Within revTPSS, BaHfInSi2 (Cmmm) is found to have an electronic density of states near the Fermi level (within about 0.2 eV) of 0.401 states/eV per atom.
RuNiSi4 (R-3m, rhombohedral) was studied in SCAN (remark: doubtful: it includes the strain energy of another functional's geometry), where its E_form equals -0.3 eV/atom.
Pb2HfTiO6 (P4/mmm, tetragonal) was studied in r²SCAN, where its computed minimum vertical band gap equals 1.986 eV.
TaP (P-6m2) was studied in PBE, where its volume equals 16 Å³/atom.
rokühnite (H4FeO2Cl2) was studied in PBEsol, where its Debye temperature derived from elastic moduli equals 273.5 K.
Within PBE, MgIr2O4 (Fd-3m, cubic) is found to have a compression modulus of 173 GPa.
Within PBEsol, Cu2PdSn (P2_1/m, monoclinic) (under biaxial strain of +1% in the (001) plane) is found to have a volume of 15 Å³/atom.
SnMoS3Se (P3m1, trigonal) was studied in PBE+D3(BJ), where its electronic density of states near the Fermi level (within about 0.2 eV) equals 0.293 states/eV per atom.
Ti2Mo2CN3 (P3m1, trigonal) (-0.5% uniaxial strain parallel to [0001]) was studied in PBE, where its volume equals 10 Å³/atom.
LaAlO3 (P6_3/mmc, hexagonal) was studied in HSE06, where its computed Eg equals 5.1 eV. Measurements on LaAlO3 (perovskite, R-3c) find a band gap of 5.6 eV.
Within PBE, a 2D slab of As4Se3S3 (remark: doubtful) is found to have an EA of 3.7 eV.
Within SCAN, Sc2AgAl (F-43m, cubic) is found to have a computed Eg of 0.0 eV.
Cu2NiSe3 (P-6m2, hexagonal) (at 6 GPa) was studied in PBE, where its maximum local spin moment equals 0.333 μ_B.
LaAuIn (P-62m) (on the lattice of LaRhIn) was studied in PBE, where its electronic density of states near the Fermi level (within about 0.2 eV) equals 0.428 states/eV per atom.
Within PBE+D4, Ba4As3 (I-43d) (-4.5% uniaxial strain along [001]) is found to have a volume of 35 Å³/atom.
Mg2Zn2S3Se (P3m1, trigonal) (under biaxial strain of +1.6% in the (10-10) plane) was studied in r²SCAN, where its computed Eg equals 2.4 eV.
A sheet of AgF2 was studied in PBEsol, where its cell parameter a equals 3.870 angstrom, its cell length b equals 5.910 angstrom, its mean distance to the closest neighbouring atom equals 2.073 angstrom and its z_max − z_min of the atomic positions equals 1.794 angstrom.
Hf8N5 (P-4m2, tetragonal) (+3.6% uniaxial strain parallel to [001]) was studied in rSCAN, where its electronic density of states near the Fermi level (within about 0.4 eV) equals 0.414 states/eV per atom.
NaLiNb2O6 (R3, rhombohedral) (applied [0001]–[1-100] shear of +0.75%) was studied in PBE, where its electron effective mass m* equals 1.25 mₑ.
ZrGeSi4N8 (R3m, rhombohedral) was studied in PBE, where its cell parameter a equals 5.736 angstrom, its lattice parameter c equals 14.33 angstrom, its density ρ equals 4.738 g/cm3, its mean distance to the closest neighbouring atom equals 1.871 angstrom, its shortest center-to-vertex distance in the Si coordination polyhedron equals 1.762 angstrom and its longest Si–neighbour distance in the first coordination sphere equals 1.987 angstrom.
AuPbAlAs2 (Pmmm) was studied in PET-OMat-S (machine-learned potential), where its volume equals 28 Å³/atom.
In2SbP (P-4m2, tetragonal) was studied in PET-OMAD-S (machine-learned potential), where its volume equals 30 Å³/atom.
Cs4HfSnCl12 (R-3m, rhombohedral) was studied in LDA, where its lowest Γ-point phonon frequency excluding acoustic modes (imaginary reported as negative) equals 30.59 cm⁻¹.
Within LDA, CsCl-type LaZn (under biaxial strain of -3% in the (111) plane) is found to have a lowest Γ-point phonon frequency excluding acoustic modes (imaginary reported as negative) of 107.8 cm⁻¹.
HTaO3 (R-3c) was studied in LAK, where its volume equals 9 Å³/atom.
A 2D slab of In4TeSeS2 was studied in HSE06@PBE, where its computed minimum vertical band gap equals 2.099 eV.
HfWC (P3m1, trigonal) was studied in PET-OMat-S (machine-learned potential), where its lowest Γ-point phonon frequency excluding acoustic modes (imaginary reported as negative) equals 118.9 cm⁻¹.
Within PBE, AgAuO (Cmme) is found to have a directionally averaged hole effective mass (harmonic mean) of 0.290 mₑ.
Within PBEsol, MnFeCo6 (P4/mmm, tetragonal) (at 6 GPa) is found to have a magnetic moment per atom of 0.7 μB per atom.
Within PET-OMat-S (machine-learned potential), NiB (P6_3/mmc, hexagonal) (under biaxial strain of +2% in the (0001) plane) is found to have a strain energy of 7.357 meV/atom and a mean in-plane stress (negative in compression) of 6.600 GPa.
Sn2S3Se (P3m1, trigonal) (+2% biaxial strain parallel to (0001), zero out-of-plane strain) was studied in GW (G₀W₀@PBE), where its computed Eg equals 1.5 eV.
Within PBE, CrWN2 (P3m1, trigonal) (6% unlike-species pairs, P3m1 ordering) is found to have a volume of 9 Å³/atom.